Simulation summary

the reaction TaBr5* → TaBr4* + Br* on Al-terminated Al3Ta(110) precovered with 5.0 C2H5 per nm², 1.4 nm² cell | harmonic transition-state theory on r²SCAN+rVV10//rev-vdW-DF2 (remark: the same calculation in rev-vdW-DF2 missed its lab check on clean surfaces' barriers; the layer rearranges into a higher form than its reference, and a lower one may exist; may be too fast, as any rise to the separated fragments isn't counted) | log10 of the rate constant of the forward reaction in s⁻¹ at 200 °C 6.5 | log10 of the rate constant of the forward reaction in s⁻¹ at 300 °C 7.6 | log10 of the rate constant of the forward reaction in s⁻¹ at 400 °C 8.4 | base-10 logarithm of the reaction probability per incident gas molecule at 300 °C, if not blocked by the layer -5.3
reaction HfHCp(NH)* → HfCp(NH)* + H* on Hf/N-terminated HfN(100) | harmonic transition-state theory on optB88-vdW//rev-vdW-DF2 (remark: the same calculation in rev-vdW-DF2 missed its lab check on barriers) | log10 of the rate constant of the forward reaction in s⁻¹ at 200 °C 1.6 | log10 of the rate constant of the forward reaction in s⁻¹ at 300 °C 3.6 | log10 of the rate constant of the forward reaction in s⁻¹ at 400 °C 5.1 | log10 kb (s⁻¹ per site, unit coverages) at 300 °C 9.0
the reaction MoO2Br2* → MoO2Br* + Br* on Si-terminated tetragonal MoSi2(112) precovered with 4.0 N(CH3)2 per nm², 1.24 nm² cell | harmonic transition-state theory on rev-vdW-DF2 (remark: this method missed its lab check on clean surfaces' barriers; the surface itself rearranges; the saddle has no imaginary mode on a rigid slab; may be too fast, as any rise to the separated fragments isn't counted) | log10 of the rate constant of the forward reaction in s⁻¹ at 200 °C 9.4 | log10 of the rate constant of the forward reaction in s⁻¹ at 300 °C 10.0 | log10 of the rate constant of the forward reaction in s⁻¹ at 400 °C 10.4
loss of one H atom from adsorbed (CH3)3CNH2 to the Ru(0001) surface, leaving CH3C(CH2)(CH3)NH2* and H*, at a NH precoverage of 7.9 per nm², 1.02 nm² surface supercell | harmonic transition-state theory on RPBE//rev-vdW-DF2 (remark: the layer rearranges into a higher form than its reference, and a lower one may exist; may be too fast, as any rise to the separated fragments isn't counted; the reactant is unbound in this method, so this means little) | log10 of the rate constant of the forward reaction in s⁻¹ at 200 °C 1.2 | log10 of the rate constant of the forward reaction in s⁻¹ at 300 °C 3.2 | log10 of the rate constant of the forward reaction in s⁻¹ at 400 °C 4.6
the reaction Ni(CO)3* → Ni(CO)2* + CO* on Al-terminated NiAl(100) | harmonic transition-state theory on RPBE//rev-vdW-DF2 | log10 of the rate constant of the forward reaction in s⁻¹ at 200 °C 12.6 | log10 of the rate constant of the forward reaction in s⁻¹ at 300 °C 12.6 | log10 of the rate constant of the forward reaction in s⁻¹ at 400 °C 12.6 | log10 kb (s⁻¹ per site, unit coverages) at 300 °C 3.9
reaction AlH3(N(CH3)3)* → AlH3* + N(CH3)3* on Ir(111) precovered with 2.5 Me-amd per nm², 1.61 nm² cell, Me-amd: N,N'-dimethylacetamidinate | harmonic transition-state theory on optB88-vdW//rev-vdW-DF2 (remark: the same calculation in rev-vdW-DF2 missed its lab check on clean surfaces' barriers; it may split as it lands; the barrier may be too high, as the path starts above the reactants' lowest state; may be too fast, as any rise to the separated fragments isn't counted) | log10 of the rate constant of the forward reaction in s⁻¹ at 200 °C -2.3 | log10 of the rate constant of the forward reaction in s⁻¹ at 300 °C 0.4 | log10 of the rate constant of the forward reaction in s⁻¹ at 400 °C 2.4
the reaction CH3C* → CH2C* + H* on Rh(100) | harmonic transition-state theory on rev-vdW-DF2 (remark: this method missed its lab check on barriers) | log10 of the rate constant of the forward reaction in s⁻¹ at 200 °C 6.2 | log10 of the rate constant of the forward reaction in s⁻¹ at 300 °C 7.3 | log10 of the rate constant of the forward reaction in s⁻¹ at 400 °C 8.1 | log10 kb (s⁻¹ per site, unit coverages) at 300 °C 8.0
reaction (Cp)* → cyclo[CCHCHCHCH]* + H* on Al-terminated RuAl(100) precovered with 3.7 I per nm², 1.07 nm² surface supercell | harmonic transition-state theory on optB88-vdW//rev-vdW-DF2 (remark: the same calculation in rev-vdW-DF2 missed its lab check on clean surfaces' barriers) | log10 of the rate constant of the forward reaction in s⁻¹ at 200 °C -8.3 | log10 of the rate constant of the forward reaction in s⁻¹ at 300 °C -4.6 | log10 of the rate constant of the forward reaction in s⁻¹ at 400 °C -2.0 | log10 kb (s⁻¹ per site, unit coverages) at 300 °C 0.1
H transfer to the surface (SiH2Cl2* → SiHCl2* + H*) on the Si-terminated CoSi2(111) slab with a preadsorbed Cl layer of 9.0 atoms nm⁻², 1.12 nm² surface supercell | harmonic transition-state theory on rev-vdW-DF2 (remark: this method missed its lab check on clean surfaces' barriers; the surface itself rearranges; the layer rearranges into a higher form than its reference, and a lower one may exist; may include a further rebuilding of the surface; a lower path may have been missed) | log10 of the rate constant of the forward reaction in s⁻¹ at 200 °C -10.0 | log10 of the rate constant of the forward reaction in s⁻¹ at 300 °C -6.2 | log10 of the rate constant of the forward reaction in s⁻¹ at 400 °C -3.5 | log10 kb (s⁻¹ per site, unit coverages) at 300 °C 2.7 | base-10 logarithm of the reaction probability per incident gas molecule at 300 °C, if not blocked by the layer -19.9
the reaction Ni(CH2CHCH2)2* → Ni(CH2CHCH2)(CH2CHCH)* + H* on Ni-terminated δ-Ni2Si(100) (axes b < a < c) precovered with 6.7 CH3 per nm², 1.05 nm² cell | harmonic transition-state theory on RPBE//rev-vdW-DF2 (remark: the surface itself rearranges; the layer rearranges into a higher form than its reference, and a lower one may exist; getting through the layer probably has a higher barrier; may be too fast, as any rise to the separated fragments isn't counted; the reactant is unbound in this method, so this means little) | log10 of the rate constant of the forward reaction in s⁻¹ at 200 °C -11.2 | log10 of the rate constant of the forward reaction in s⁻¹ at 300 °C -7.2 | log10 of the rate constant of the forward reaction in s⁻¹ at 400 °C -4.4
reaction Si3H8* + Cl* → SiH3SiH2SiH2* + HCl* on Si-terminated IrSi(011) (axes b < a < c) precovered with 7.6 Cl per nm², 1.57 nm² surface supercell | harmonic transition-state theory on r²SCAN+rVV10//rev-vdW-DF2 (remark: the same calculation in rev-vdW-DF2 missed its lab check on clean surfaces' barriers; the layer rearranges into a higher form than its reference, and a lower one may exist; may be too fast, as any rise to the separated fragments isn't counted) | lg(kf/s⁻¹) at 200 °C, site-normalised, unit coverages -3.8 | lg(kf/s⁻¹) at 300 °C, site-normalised, unit coverages -1.3 | lg(kf/s⁻¹) at 400 °C, site-normalised, unit coverages 0.5
Cu(dmap)2* → Cu(CH3N(CH3)CH2CH(CH2)O)(dmap)* + H*, θ-CuAl2(001) (Al-terminated), 5.5 C2H5 nm⁻² precoverage, 1.83 nm² cell, dmap: 1-dimethylamino-2-propoxide | harmonic transition-state theory on optB88-vdW//rev-vdW-DF2 (remark: the same calculation in rev-vdW-DF2 missed its lab check on clean surfaces' barriers; the surface itself rearranges; the layer rearranges into a higher form than its reference, and a lower one may exist; an adsorbed state may be short-lived; it may split as it lands; may be too fast, as any rise to the separated fragments isn't counted) | log10 of the rate constant of the forward reaction in s⁻¹ at 200 °C -0.3 | log10 of the rate constant of the forward reaction in s⁻¹ at 300 °C 2.2 | log10 of the rate constant of the forward reaction in s⁻¹ at 400 °C 3.9
the reaction BH3* → BH2* + H* on Mo(110) precovered with 10.7 O per nm², 1.12 nm² cell | harmonic transition-state theory on RPBE//rev-vdW-DF2 (remark: the layer rearranges into a higher form than its reference, and a lower one may exist; the layer has a lower arrangement that the search missed) | log10 of the rate constant of the forward reaction in s⁻¹ at 200 °C 11.8 | log10 of the rate constant of the forward reaction in s⁻¹ at 300 °C 12.1 | log10 of the rate constant of the forward reaction in s⁻¹ at 400 °C 12.2
reaction Ta(NH2)Cp(CO)2* → TaCp(CO)2* + NH2* on N-terminated ε-TaN(10-11) | harmonic transition-state theory on RPBE//rev-vdW-DF2 (remark: further bonds break past the saddle) | log10 of the rate constant of the forward reaction in s⁻¹ at 200 °C 8.7 | log10 of the rate constant of the forward reaction in s⁻¹ at 300 °C 9.5 | log10 of the rate constant of the forward reaction in s⁻¹ at 400 °C 10.0
the reaction Ti(N(CH3)2)2Cl2* → Ti(N(CH3)2)Cl2* + N(CH3)2* on Si-terminated C49-TiSi2(021) (axes a < c < b) | harmonic transition-state theory on rev-vdW-DF2 (remark: this method missed its lab check on barriers) | log10 of the rate constant of the forward reaction in s⁻¹ at 200 °C 8.3 | log10 of the rate constant of the forward reaction in s⁻¹ at 300 °C 9.1 | log10 of the rate constant of the forward reaction in s⁻¹ at 400 °C 9.7 | log10 kb (s⁻¹ per site, unit coverages) at 300 °C 5.4 | log10 γ at 300 °C, γ = reaction probability per gas-surface collision 0.0
reaction ScCp2Cl* → Sc(cyclo[CCHCHCHCH])CpCl* + H* on Al/Sc-terminated Al3Sc(111) precovered with 10.3 Sc per nm², 2.03 nm² surface supercell | harmonic transition-state theory on RPBE//rev-vdW-DF2 (remark: the program warned about an electronic state; an adsorbed state may be short-lived; it may split as it lands; the surface itself rearranges; may be too fast, as any rise to the separated fragments isn't counted) | log10 of the rate constant of the forward reaction in s⁻¹ at 200 °C 9.1 | log10 of the rate constant of the forward reaction in s⁻¹ at 300 °C 9.8 | log10 of the rate constant of the forward reaction in s⁻¹ at 400 °C 10.4
reaction Ni(Me-amd)2* → Ni(CH3NC(CH3)NCH2)(Me-amd)* + H* on Ni/Si-terminated NiSi(111) precovered with 7.8 Ni per nm², 1.54 nm² cell, Me-amd: N,N'-dimethylacetamidinate | harmonic transition-state theory on RPBE//rev-vdW-DF2 (remark: the surface itself rearranges; may be too fast, as any rise to the separated fragments isn't counted) | log10 of the rate constant of the forward reaction in s⁻¹ at 200 °C -1.0 | log10 of the rate constant of the forward reaction in s⁻¹ at 300 °C 1.1 | log10 of the rate constant of the forward reaction in s⁻¹ at 400 °C 2.6 | log10 γ at 300 °C, γ = reaction probability per gas-surface collision -0.5
Al(CH3)ClF* → AlClF* + CH3* step on Al-terminated D0₂₃ ZrAl3(110) | harmonic transition-state theory on RPBE//rev-vdW-DF2 | log10 of the rate constant of the forward reaction in s⁻¹ at 200 °C 8.4 | log10 of the rate constant of the forward reaction in s⁻¹ at 300 °C 9.1 | log10 of the rate constant of the forward reaction in s⁻¹ at 400 °C 9.6 | log10 kb (s⁻¹ per site, unit coverages) at 300 °C 11.1 | log10 γ at 300 °C, γ = reaction probability per gas-surface collision 0.0
reaction Rh(PF3)* → Rh* + PF3* on Si-terminated MnP-type RhSi(011) (axes b < a < c) precovered with 15.2 Si per nm², 1.58 nm² surface supercell | harmonic transition-state theory on optB88-vdW//rev-vdW-DF2 (remark: the same calculation in rev-vdW-DF2 missed its lab check on clean surfaces' barriers; the surface itself rearranges; only an estimate, as no saddle converged) | log10 of the rate constant of the forward reaction in s⁻¹ at 200 °C -3.2 | log10 of the rate constant of the forward reaction in s⁻¹ at 300 °C -0.3 | log10 of the rate constant of the forward reaction in s⁻¹ at 400 °C 1.7 | log10 kb (s⁻¹ per site, unit coverages) at 300 °C 10.1
elementary step SiCl2CH3* → SiClCH3* + Cl* at the Si/Ti-terminated (0001) surface of Ti5Si3 | harmonic transition-state theory on r²SCAN+rVV10//rev-vdW-DF2 (remark: the same calculation in rev-vdW-DF2 missed its lab check on barriers; run without spin, with rev-vdW-DF2's change with spin added; the program warned about an electronic state; no saddle was found on the path) | log10 of the rate constant of the forward reaction in s⁻¹ at 200 °C 6.1 | log10 of the rate constant of the forward reaction in s⁻¹ at 300 °C 7.6 | log10 of the rate constant of the forward reaction in s⁻¹ at 400 °C 8.6 | log10 kb (s⁻¹ per site, unit coverages) at 300 °C -2.7
elementary step SiH2F2* + * → SiH2F* + F* on Mo5Si3(110) with Si termination | harmonic transition-state theory on RPBE//rev-vdW-DF2 (remark: it probably has a faster way to split) | log10 of the rate constant of the forward reaction in s⁻¹ at 200 °C -2.9 | log10 of the rate constant of the forward reaction in s⁻¹ at 300 °C -0.2 | log10 of the rate constant of the forward reaction in s⁻¹ at 400 °C 1.7 | log10 kb (s⁻¹ per site, unit coverages) at 300 °C -0.7 | log10 γ at 300 °C, γ = reaction probability per gas-surface collision -12.3
reaction Ni(CH2CHCH2)(Cp)* → Ni(Cp)* + CH2CHCH2* on Si-terminated NiSi2(111) precovered with 5.2 I per nm², 1.15 nm² surface supercell | harmonic transition-state theory on rev-vdW-DF2 (remark: this method missed its lab check on clean surfaces' barriers; may be too fast, as any rise to the separated fragments isn't counted) | log10 of the rate constant of the forward reaction in s⁻¹ at 200 °C 6.7 | log10 of the rate constant of the forward reaction in s⁻¹ at 300 °C 7.9 | log10 of the rate constant of the forward reaction in s⁻¹ at 400 °C 8.7
Al(CH3CH(CH2)CH3)2* + CuCl* → Al(CH3CH(CH2)CH3)2Cl* + Cu* on η2-CuAl(001) (axis convention b < c < a), Al/Cu termination | harmonic transition-state theory on RPBE//rev-vdW-DF2 | lg(kf/s⁻¹) at 200 °C, site-normalised, unit coverages 9.2 | lg(kf/s⁻¹) at 300 °C, site-normalised, unit coverages 9.8 | lg(kf/s⁻¹) at 400 °C, site-normalised, unit coverages 10.3 | log10 kb (s⁻¹ per site, unit coverages) at 300 °C 10.9
H2O* → OH* + H* on Si-terminated HfSi(210) (b < c < a) | harmonic transition-state theory on rev-vdW-DF2 (remark: this method missed its lab check on barriers) | log10 of the rate constant of the forward reaction in s⁻¹ at 200 °C 8.2 | log10 of the rate constant of the forward reaction in s⁻¹ at 300 °C 8.9 | log10 of the rate constant of the forward reaction in s⁻¹ at 400 °C 9.4 | log10 kb (s⁻¹ per site, unit coverages) at 300 °C 3.0 | log10 γ at 300 °C, γ = reaction probability per gas-surface collision 0.0